First-principles data

Within r²SCAN ΔSCF, an O atom (neighbours Ga at 1.87 Å (which has 4 O), Zn at 1.88 Å (4 O), Ga at 2.07 Å (5 O), Zn at 2.20 Å (4 O)) in reduced-density amorphous InGaZnO4 (ρ = 5.53 g cm⁻³) (no defects, quench #2) (remark: not checked against measurements; a learned potential made the glass) is found to have an O 1s BE shift vs. mean O BE of the defect-free film of 0.49 eV.